DFT results

Mn₂VO₆ (P4₂/mnm, #136) / r2SCAN+U / calculated density 4.99 g cm⁻³ / E_hull (compound itself excluded from the hull) 16 meV/atom
IrO(OH) (Pmn2₁, #31) / r2SCAN+rVV10 / calculated density 11.18 g cm⁻³ / E_hull (compound itself excluded from the hull) 107 meV/atom / crystal binding energy relative to isolated atoms 4.76 eV atom⁻¹
InSi₃N₅ (Cc, #9) / r2SCAN / calculated density 4.35 g cm⁻³ / E_hull (compound itself excluded from the hull) 140 meV/atom / crystal binding energy relative to isolated atoms 5.36 eV atom⁻¹
Au₆AlSi (C2, #5) / r2SCAN / calculated density 14.17 g cm⁻³ / E_hull (compound itself excluded from the hull) 30 meV/atom / crystal binding energy relative to isolated atoms 3.71 eV atom⁻¹ / DOS at the Fermi level 0.26 per eV per atom
LaNiO₂ (C2/m, #12) / r2SCAN+U / calculated density 5.26 g cm⁻³ / E_hull (compound itself excluded from the hull) 266 meV/atom
CuMgV₂O₆ (P-1, #2) / r2SCAN+U / calculated density 4.77 g cm⁻³ / E_hull (compound itself excluded from the hull) 43 meV/atom
Cu₂Se₃ (Pmn2₁, #31) / r2SCAN+rVV10 / calculated density 6.18 g cm⁻³ / E_hull (compound itself excluded from the hull) 19 meV/atom / crystal binding energy relative to isolated atoms 3.42 eV atom⁻¹ / DOS at the Fermi level 0.59 per eV per atom
HfFe3Ag2As4 (Pm) / r2SCAN+rVV10 / calculated density 8.61 g cm⁻³ / E_hull (compound itself excluded from the hull) 145 meV/atom / crystal binding energy relative to isolated atoms 4.18 eV atom⁻¹ / DOS at the Fermi level 0.42 per eV per atom
GaCrGeS₅ (P2/c, #13) / r2SCAN+rVV10 / calculated density 3.56 g cm⁻³ / E_hull (compound itself excluded from the hull) 29 meV/atom / crystal binding energy relative to isolated atoms 3.99 eV atom⁻¹
PtTi₄N₃ (P-6m2, #187) / r2SCAN / calculated density 8.01 g cm⁻³ / crystal binding energy relative to isolated atoms 6.47 eV atom⁻¹ / DOS at the Fermi level 0.472 per eV per atom
Fe2ZnGa (P4/mmm) / r2SCAN / calculated density 8.02 g cm⁻³ / E_hull (compound itself excluded from the hull) 22 meV/atom / crystal binding energy relative to isolated atoms 3.48 eV atom⁻¹ / DOS at the Fermi level 0.52 per eV per atom
MoCr₃C₂ (P-3m1, #164) / r2SCAN / calculated density 7.05 g cm⁻³ / E_hull (compound itself excluded from the hull) 75 meV/atom / crystal binding energy relative to isolated atoms 5.20 eV atom⁻¹ / DOS at the Fermi level 0.50 per eV per atom
NaCaP (P-62m, #189) / LAK / calculated density 2.13 g cm⁻³
Ba₂SmMgN₃ (Pnma, #62) / r2SCAN / calculated density 6.12 g cm⁻³ / E_hull (compound itself excluded from the hull) 110 meV/atom
HfNi₂N (Cmcm, #63) / r2SCAN / calculated density 11.37 g cm⁻³ / E_hull (compound itself excluded from the hull) 608 meV/atom / crystal binding energy relative to isolated atoms 5.48 eV atom⁻¹ / DOS at the Fermi level 0.40 per eV per atom
Ti₂MoMn (Fm-3m, #225) / r2SCAN / calculated density 6.61 g cm⁻³ / E_hull (compound itself excluded from the hull) 4 meV/atom / crystal binding energy relative to isolated atoms 4.67 eV atom⁻¹ / DOS at the Fermi level 0.88 per eV per atom